Computed values

According to HISS, the oxygen-oxygen pair (O_N–O_i) in β-Si3N4 (N site, CN = 3 (Si), d_avg = 1.73 Å, M = 1 μB (q = 0), 0 μB (q = -1)) has a ΔQ in the one-dimensional configuration coordinate diagram (0/-1) of 3.22 amu^½ Å and a maximum ionic displacement between the 0 and -1 charge states of 0.39 Å.
According to binary-encounter-Bethe (BEB) theory on G0W0 levels//ωB97X-D3(BJ), gaseous AsH(iPr) (name: hydrido(isopropyl)arsenic) (remark: not checked against measurements) has a rate coefficient for ionization by electron impact (Maxwell–Boltzmann distribution, k_BT_e = 2 eV) of 5.2e-16 m³/s, a rate coefficient for ionization by electron impact (Maxwell–Boltzmann distribution, k_BT_e = 3 eV) of 3.7e-15 m³/s, a rate coefficient for ionization by electron impact (Maxwell–Boltzmann distribution, k_BT_e = 5 eV) of 2.2e-14 m³/s and a rate coefficient for ionization by electron impact (Maxwell–Boltzmann distribution, k_BT_e = 10 eV) of 1e-13 m³/s.
At the r2SCAN level, an O atom (bonded to 1 In and 2 Ga; 2.77 Å from the defect) at an O vacancy (charge +2; the missing O was bonded to 3 In and 1 Ga; nearest metals In at 2.4 Å, Ga at 2.5 Å, In at 2.5 Å, In at 2.6 Å and Ga at 3.3 Å) in amorphous indium gallium oxide with an atomic In:Ga ratio of 2:1 (remark: such values missed their lab check; a learned potential made the glass; includes a lasting rearrangement of the glass) shows a ¹⁷O C_Q of 5.33 MHz and a quadrupolar asymmetry parameter ηQ of 0.56.
At the r2SCAN level, an O atom (bonded to 2 In and 1 Zn; to 2 In and 2 Zn without the defect; 3.16 Å from the defect) at interstitial H (charge -1; as H on metal; nearest metals Zn at 1.7 Å, In at 1.9 Å, In at 2.8 Å, Zn at 2.8 Å and Zn at 2.9 Å) in amorphous indium zinc oxide with an atomic In:Zn ratio of 1:5 (remark: not checked against measurements; a learned potential made the glass; usually not the lowest form at this charge; without the cell's charged background, about 0.2 eV higher per unit of positive charge; with the core hole its sign may differ) shows an initial-state O 1s core-level shift (CLS) from the mean O binding energy in the defect-free film of -0.55 eV and a change in the atom's initial-state O 1s binding energy on introducing the defect of 0.01 eV.
According to r2SCAN+rVV10 on rev-vdW-DF2 geometries, an ordered monolayer of the alkene C14H25F3 (Ge-H* + R-CH=CH2 → Ge-CH2CH2R*, R = 12,12,12-trifluorododecyl) on Ge(100)-(2×1), with one H on each dimer atom (3.13 molecules per nm², 2 per cell) (remark: not checked against measurements) has a reaction energy per molecule relative to the uncoated surface and gas-phase molecules (negative = favorable) of -2.33 eV.
At the r2SCAN-D4//ωB97X-D3(BJ) level, the gas-phase dissociative ionization e⁻ + TeCl(NMe2) → TeCl + NMe2⁺ (rearranged) + 2 e⁻ (remark: not checked against measurements) shows an Eth (thermochemical, 0 K) of 7.78 eV.
At the DD-PBE0 on HSE06 geometries level, interstitial Zn in zinc-blende SiGe (space group F-43m) (an ordered alloy, charge +1, spin 1/2, about Td symmetry, nucleus: Si with 4 Ge at 2.40 Å, 9.91 Å from the atom with the most spin, mean of 12 alike) shows a site spin magnetisation (Voronoi-cell integration) of 0.006 electrons.
According to LAK on r2SCAN geometries, an In atom (bonded to 4 O; to 5 O without the defect; 3.77 Å from the defect) at an O vacancy with one H 3.2 Å away (charge -1; as H on metal; the missing O was bonded to 2 In, 1 Ga and 1 Zn; the metals nearest to the vacant site are Ga at 1.5 Å, In at 1.9 Å, In at 2.1 Å, Ga at 3.7 Å and In at 3.8 Å) in amorphous mixed oxide of indium, gallium and zinc in the atomic proportions 4:1:1 (remark: such values missed their lab check, which had only other elements; a learned potential made the glass; it may ionize in a larger cell; metals trap two of the electrons, and in HSE06 such forms are almost never as stable as charge +1; includes a lasting rearrangement of the glass) has a quadrupole coupling constant C_Q of ¹¹⁵In of -422 MHz.
At the transition-state theory with Eckart tunneling on PW6B95-D3(BJ)//ωB97X-D3(BJ) level, the gas-phase ligand exchange RuCl4 + SiH(CH3)3 → RuHCl3 + SiCl(CH3)3 (remark: not checked against measurements; a ground state's spin is unsure) shows a log10(k∞/cm³ molecule⁻¹ s⁻¹) at 100 °C of -18.7, a log10(k∞/cm³ molecule⁻¹ s⁻¹) at 200 °C of -17.8, a log10(k∞/cm³ molecule⁻¹ s⁻¹) at 300 °C of -17.3 and a log10(k∞/cm³ molecule⁻¹ s⁻¹) at 400 °C of -16.8.
At the PBEsol ΔSCF on r2SCAN+rVV10 geometries level, a surface O atom (bonded to 3 Hf, and to Al of the adsorbate; 1.4 Å below the adsorbate-free surface's top heavy atom) beside intact adsorbed AlHMe2 on hydroxylated monoclinic HfO2(-111), with 2.3 terminal OH and 2.3 bridging OH per nm² (coverage 0.76 per nm²) (remark: its lab check passed, but had no case like this; a bond of the surface opens) shows a binding energy Eb of the oxygen 1s level with respect to the vacuum level of the surface without adsorbates (calibrated to one measured line) of 535.28 eV and an O 1s BE shift from the substrate signal of -0.07 eV.
At the r2SCAN+rVV10 level, a top Ga atom (originally bonded to 6 F) carrying 3 Me2amd (the surface has 3 F fewer; Me2amd = N,N'-dimethylacetamidinate) on GaF3 (01-12) facet at its site of sixfold coordination (2.01 nm² slab cell) (remark: a state may be metastable) shows a Bader atomic charge of Ga of 1.92 e, a total ligand charge by Bader partitioning of -1.27 e, an outward relaxation of the Ga atom of 1.80 Å, a shortest bond distance from the Ga atom to the surface of 1.97 Å and a remaining surface coordination of the Ga atom, ligands excluded of 2.
At the harmonic transition-state theory on RPBE//rev-vdW-DF2 level, the elementary step TaF5* → TaF4* + F* on the Al termination of Al3Ta(110) at 2.9 nm⁻² I precoverage (slab cell with a surface area of 1.4 nm²) (remark: an adsorbed state may be short-lived) shows a log10 kf(200 °C) in s⁻¹ of 12.3, a log10 kf(300 °C) in s⁻¹ of 12.4 and a log10 kf(400 °C) in s⁻¹ of 12.4.
According to r2SCAN+rVV10//rev-vdW-DF2, the splitting of adsorbed SiBr2N(CH3)2 into adsorbed SiBrN(CH3)2 and one bromine adatom on the silicon-terminated (210) face of HfSi (axis lengths b < c < a) (remark: the same calculation in rev-vdW-DF2 missed its lab check; a bond is so stretched that an adsorbate may be little more than its pieces; no saddle was found on the path) has a forward barrier on the proposed reaction coordinate, measured from the adsorbed reactant of 0.00 eV.
According to HSE06 ΔSCF on r2SCAN geometries, an In atom (with a share of the trapped electrons; neighbours O at 2.06, 2.12, 2.36 and 2.36 Å; nearest metal Ga at 2.60 Å; 3.05 Å from the defect) at interstitial H (charge -1; as a hydroxyl; nearest metals Ga at 2.5 Å, Ga at 2.6 Å, In at 2.8 Å, In at 3.0 Å and In at 3.1 Å) in amorphous In-Ga oxide (In:Ga = 1:2) (remark: not checked against measurements; a learned potential made the glass; metals trap two of the electrons, and in HSE06 such forms are almost never as stable as charge +1; includes a lasting rearrangement of the glass; without the cell's charged background, about 0.2 eV higher per unit of positive charge) has an In 3d XPS binding energy shift vs. the mean over In atoms in the defect-free film of -0.30 eV.
At the HSE06 level, the C-for-Si substitution in the near-interface region of the SiO2/4H-SiC(11-20) stack (4H-SiC side, 0.9 Å from interface no. 1) (remark: one site in one model; one charge is only metastable; this method missed its lab check) shows a (+2/+1) charge transition level above the VBM of 4H-SiC of -0.40 eV, a (+1/0) charge transition level above the VBM of 4H-SiC of -0.27 eV and a (-1/-2) charge transition level above the VBM of 4H-SiC of 3.42 eV.
According to ωB97X-D3(BJ), the reactant complex of the gas-phase ligand exchange Ru(EtCp)(dmpd) + AlCl3 → Ru(dmpd)Cl + Al(EtCp)Cl2 (singlet; dmpd: 2,4-dimethylpentadienyl) has a length of the Ru–C bond that is cleaved in the reaction of 2.18 Å, a Mayer bond order (MBO) of the Ru–C bond cleaved during the reaction of 2.45, a length of the Al–Cl bond that is cleaved in the reaction of 2.16 Å, a Mayer bond order (MBO) of the Al–Cl bond cleaved during the reaction of 1.03, a distance between the Ru and Cl atoms that become bonded in the reaction of 3.80 Å and a Mayer bond order (MBO) of the Ru–Cl bond created during the reaction of 0.03.